Simulation summary

TlBiSSe in R3m, Cd substituting for Tl, 1 in 7 by AM05 (remark: doubtful: it includes the strain energy of another functional's geometry) → energy of substitution 1.11 eV
B8 aluminium arsenide, Ta(Al) defect, substitution level 1/18 by DFT (LDA) (remark: doubtful: it includes the strain energy of another functional's geometry) → energy of substitution 0.59 eV
A15 PtV3, Pd(V) defect, substitution level 1/24 by SevenNet-l3i5 (machine-learned potential) → energy of substitution -0.30 eV
LaPtAs in P-6m2, Ba substituting for La, 1 in 12 by DFT-r2SCAN → energy of substitution 1.12 eV
chalcopyrite copper gallium ditelluride, Li(Cu) defect, substitution level 1/8 by r2SCAN+D3(BJ)-ATM → energy of substitution -1.53 eV
AlGa2As3 in I-4m2, Sn(Ga) defect, doped at 1 in 10, biaxially strained by -1.2% in the (001) plane by DFT-PBEsol → energy of substitution 1.44 eV
ordered ZrSb0.5P0.5 in P6_3/mmc, Sc(Zr) defect, substitution level 1/16 by DFT-HSE06 (remark: doubtful: it includes the strain energy of another functional's geometry) → energy of substitution -0.03 eV
Pd4HfSc3 in R-3m, Nb(Hf) defect, substitution level 1/4 by DFT-HSE06 → energy of substitution 1.65 eV
Al8Mn4La in C2/m, Pb(Al) defect (10-fold site), substitution level 1/16 by DFT (LDA) (remark: not the ground state; doubtful: it includes the strain energy of another functional's geometry) → energy of substitution 1.58 eV
Zn2CdMg3O6 in Pmm2, Al(Zn) defect (site 1 of 2), substitution level 1/8 by DFT-PBEsol → energy of substitution -3.31 eV
ordered Sn0.375Ge0.625Se0.625Te0.375 in Cm, As(Se) defect (site 1 of 4), substitution level 1/10 by DFT-r2SCAN (remark: doubtful: it includes the strain energy of another functional's geometry) → energy of substitution 1.36 eV
Hg2OCl in P-1, Ga(Hg) defect (2-fold site), substitution level 1/16 by PET-MAD-S 1.6 (machine-learned potential) → energy of substitution -2.39 eV
sodium hexafluorostannate(IV) in P-31m, Hg(Na) defect, substitution level 1/6 by MS-B86bl (remark: doubtful: it includes the strain energy of another functional's geometry) → energy of substitution 4.98 eV
Sn4Cu3PdLa2 in C222, Sb(Sn) defect (site 2 of 3), substitution level 1/12 by SevenNet-0 (machine-learned potential) → energy of substitution -0.04 eV
Al6Ag5 in C2/m, Ge(Al) defect (next to 2 Ag and 10 Al), substitution level 1/18 by DFT-PBEsol → energy of substitution 0.25 eV
Cu2Mg2Ca3As4 in P-3m1, Bi(Ca) defect (9-fold site), substitution level 1/9 by DFT (LDA) (remark: doubtful: it includes the strain energy of another functional's geometry) → energy of substitution 3.88 eV